DFT results

r²SCAN gives ZnNi2W in P4/mmm a nearest-neighbour bond length d(Ni–Zn) of 2.51 Å and a nearest-neighbour bond length d(W–Ni) of 2.62 Å.
r²SCAN gives SnIrMg in Pnma a n(Ir 5d) per atom summed over filled states of 8.4, a normalized first moment of the occupied Ir 5d projected density of states about EF of -2.73 eV, a n(Sn 5s) per atom summed over filled states of 1.5, a normalized first moment of the occupied Sn 5s projected density of states about EF of -8.06 eV, a n(Sn 5p) per atom summed over filled states of 3.1 and a normalized first moment of the occupied Sn 5p projected density of states about EF of -3.42 eV.
r²SCAN predicts that CrLa3C3 in Cmcm has a formation energy per atom of -0.20 eV per atom.
r²SCAN+U gives MnCs3F6 in I4/mmm a magnetisation μ0M of 0.22 T.